interstitial In near the interface of amorphous HfO2 on amorphous In3GaZn2O8, 5.3 Å into the amorphous HfO2 from interface 1, bonded to 6 O at charge +3, bonded to 1 Hf + 4 O at charge +1 by TASK (remark: one site in one model; shallow levels aren't counted; includes a wider rearrangement of the stack; the defect moves or rebonds away from this site; its depth differs with its charge) → equilibrium charge state for EF = E_VBM of a-In3GaZn2O8 3 e, most stable charge state when EF lies at the CBM of a-In3GaZn2O8 1 e